{"compound": "O2 P3 Sr6", "space_group": "I4/mmm", "method": "r2SCAN+rVV10", "Vzz at the O nucleus [×10²¹ V/m²]": 0.56, "EFG asymmetry (O)": 0.00, "magnitude of CQ(O) [MHz]": 0.348, "maximum oxygen nuclear quadrupole resonance (NQR) frequency [MHz]": 0.104}
{"compound": "At1 Ba1 F5 Pb2", "space_group": "P4/nmm", "method": "r2SCAN", "enthalpy of formation [eV per atom]": -2.8}
{"compound": "C14H18O10S2", "space_group": "P-1", "method": "r2SCAN+rVV10", "CBM effective mass [m0]": 12.00}
{"compound": "Ag5 Sc1 Se4", "space_group": "C2/m", "method": "r2SCAN", "reflectance at 450 nm [%]": 35, "reflectance at 550 nm [%]": 37, "reflectance at 633 nm [%]": 39, "reflectance at 650 nm [%]": 38}
{"compound": "RaSrCuO3", "space_group": "C2/m", "method": "HSE06", "maximum absolute site-projected moment within Cu spheres [μ_B]": 0.62}
{"compound": "Cl2 O11 Te4 Zr2", "space_group": "P-1", "method": "r2SCAN+SOC", "VB spin splitting [meV]": 0.00, "valence-band spin-splitting coefficient α [eV Å]": 0.00, "spin-splitting energy ΔE (CB) [meV]": 0.00, "spin-splitting coefficient α for conduction electrons [eV Å]": 0.00}
{"compound": "Cr2 K3 Mn1 Se6", "space_group": "C2/m", "method": "r2SCAN", "net magnetization [μ_B/atom]": 0.8}
{"compound": "Al1 Dy1", "space_group": "Pbcm", "method": "r2SCAN", "enthalpy of formation [eV per atom]": -0.5}
{"compound": "Ga1 In1 Pd2 Sr1", "space_group": "P4/nmm", "method": "r2SCAN", "enthalpy of formation [eV per atom]": -0.7}
{"compound": "Ba4 Pd2 Si21", "space_group": "Ama2", "method": "r2SCAN", "D(EF) [per eV per atom]": 0.21}
{"compound": "Br1 O1 Rb3", "space_group": "Pnma", "method": "r2SCAN+rVV10", "Rb–O nearest-neighbor distance [angstrom]": 2.58, "Rb–Br nearest-neighbor distance [angstrom]": 3.44}
{"compound": "O11 Se2 V2", "space_group": "C2/c", "method": "HSE06", "theoretical E_gap [eV]": 3.7}
{"compound": "Sc2MgPt4In", "space_group": "P4/mmm", "method": "r2SCAN", "reflectance dip wavelength [nm]": 390, "reflectivity at the dip [%]": 30}
{"compound": "MgPd6In8", "space_group": "R-3", "method": "r2SCAN", "compression modulus [GPa]": 103}
{"compound": "Li2SeO4·H2O", "space_group": "P21", "method": "r2SCAN", "elastic tensor component C11 [GPa]": 40.8, "elastic tensor component C12 [GPa]": 7.7, "elastic tensor component C13 [GPa]": 15.5, "elastic tensor component C22 [GPa]": 46.8, "elastic tensor component C23 [GPa]": 10.1, "elastic tensor component C33 [GPa]": 45.2}
{"compound": "Ge3 Mn1 Ru4", "space_group": "I4/mmm", "method": "r2SCAN", "Ru–Ge nearest-neighbor distance [angstrom]": 2.55, "Mn–Ru nearest-neighbor distance [angstrom]": 2.61}